Calculated properties

Ge4Si3 (space group R3m) ((0001)-plane biaxial strain: -1.2%) was studied in DFT-PBEsol, where its cell parameter a equals 3.884 Å, its unit-cell edge length c equals 67.72 Å, its density ρ equals 4.221 g/cm^3, its avg. NN distance rNN equals 2.382 Å, its minimum distance from Ge to its nearest neighbors equals 2.383 Å and its longest Ge–neighbour distance in the first coordination sphere equals 2.449 Å.

Within DFT (LDA), a free-standing 2D crystal of ordered ZrSe1.5S0.5 (in-plane strain: +3%, biaxial) is found to have a computed electronic band gap of 0.7 eV.

SnGeSiO6 (space group P2) was studied in DFT-PBEsol, where its frequency of the lowest Γ-point optical mode (negative values denote imaginary frequencies) equals -117.3 cm-1.

Within rev-vdW-DF2, Sn2Pd (space group I4/mmm) (on the lattice of Bi2Pd) is found to have an avg. NN distance rNN of 2.928 Å and an avg. NN distance at the Sn site (4 neighbors) of 2.928 Å.

ordered Ga0.25Al0.75N (space group P-43m) was studied in DFT-PBEsol (remark: without LO-TO splitting), where its top zone-centre optical mode equals 703 cm-1.

Cs2Zn3N2Te (space group P6/mmm) was studied in DFT (LDA), where its atomic volume equals 28 Å^3/atom.

Zn2SmNd (space group Fm-3m) was studied in DFT-PBEsol, where its computed electronic band gap equals 0.0 eV.

Rh5PtB6 (space group R32) ((0001)-plane biaxial strain: +0.5%) was studied in DFT-PBEsol, where its cell parameter a equals 5.955 Å, its unit-cell edge length c equals 11.87 Å, its density ρ equals 10.59 g/cm^3, its avg. NN distance rNN equals 2.078 Å, its minimum distance from Rh to its nearest neighbors equals 2.187 Å and its longest Rh–neighbour distance in the first coordination sphere equals 2.225 Å.

Ge2BiSbS5 (space group R3m) was studied in optB88-vdW, where its atomic volume equals 25 Å^3/atom.

Within DFT-PBEsol, Li2SbNbO6 (space group R3) (remark: doubtful) is found to have a directionally averaged hole effective mass (harmonic mean) of 2.078 m_e.

HgBe4Te5 (space group I-4) was studied in DFT-r2SCAN, where its atomic volume equals 25 Å^3/atom.

SrFCl (space group P4/nmm) (at the lattice parameters of BaFCl) was studied in optB88-vdW (remark: doubtful), where its directionally averaged hole effective mass (harmonic mean) equals 2.504 m_e.

ordered Cd0.5Zn0.5S (space group Pmc21) was studied in PET-MAD-S 1.6 (machine-learned potential), where its atomic volume equals 22 Å^3/atom.

HgTiO3 (space group R-3c) was studied in DFT-PBEsol, where its directionally averaged hole effective mass (harmonic mean) equals 3.522 m_e.

Mn3Ga (space group Pm-3n) was studied in DFT-PBE (remark: not the ground state), where its density ρ equals 8.438 g/cm^3, its avg. NN distance rNN equals 2.326 Å, its cell parameter a equals 4.519 Å and its avg. NN distance at the Mn site (14 neighbors) equals 2.626 Å. In experiments on Mn3Ga (tetragonal, I4/mmm), the density is 7.184 g/cm³ (300 K, from X-ray cell).

Within DFT-r2SCAN, Ti3Nb2N5 (space group Immm) (+1% biaxial strain in the (001) plane) is found to have an electronic density of states near the Fermi level (within about 0.2 eV) of 0.459 states/eV per atom and a mean in-plane stress σ∥ (positive = tensile) of 5.165 GPa.

A sheet of CdSeMoO6 was studied in HSE06@PBE, where its electron affinity χ equals 4.6 eV.

CdCuO2 (space group P-4m2) was studied in DFT-PBEsol (remark: without LO-TO splitting), where its top zone-centre optical mode equals 565 cm-1.

ordered Cd0.5Zn0.5F2 (space group Cmmm) (-1% uniaxial deformation along [100]) was studied in GW (G0W0@PBE), where its computed direct band gap equals 6.123 eV.

Pb2HfTiO6 (space group I4/m) was studied in DFT-PBE, where its cell parameter a equals 5.714 Å, its unit-cell edge length c equals 8.170 Å, its density ρ equals 9.174 g/cm^3, its avg. NN distance rNN equals 2.136 Å, its minimum distance from Ti to its nearest neighbors equals 1.987 Å and its longest Ti–neighbour distance in the first coordination sphere equals 1.989 Å.

Within DFT-PBE, Au3Cu3Sn2 (space group P-6m2) is found to have an electronic density of states near the Fermi level (within about 0.2 eV) of 0.287 states/eV per atom.

Mn4Zn3Pd (space group Im-3m) was studied in DFT-r2SCAN, where its electronic density of states near the Fermi level (within about 0.4 eV) equals 0.463 states/eV per atom and its max. atomic spin moment ms equals 3.712 μB.

Within DFT-r2SCAN, In2Al2As3Sb (space group Pm) is found to have a polycrystalline shear modulus in the Voigt-Reuss-Hill approximation of 33.40 GPa, an isotropic Young's modulus in the Voigt–Reuss–Hill (VRH) scheme of 84.75 GPa, a polycrystalline Poisson's ratio ν (Hill average) of 0.269, a Vickers hardness (empirical model) of 5.043 GPa and a polycrystalline longitudinal sound velocity of 4.680 km s⁻¹.

Within DFT-PBE, PbHF (space group F-43m) is found to have a computed electronic band gap of 0.2 eV.